At the PBEsol level, spinel ZnIn2O4 (Fd-3m) (-1% uniaxial strain along [110]) (remark: doubtful) shows a hole effective mass (harmonic mean over directions) of 1.566 m_e. At the PBE level, tetragonal NaAgTe (No. 129) shows a hole effective mass (harmonic mean over directions) of 0.175 m_e, a G_Hill of 11.62 GPa, a modulus of elasticity (Hill average) of 30.79 GPa, an elastic constant C11 of 56.46 GPa and an elastic constant C12 of 8.67 GPa.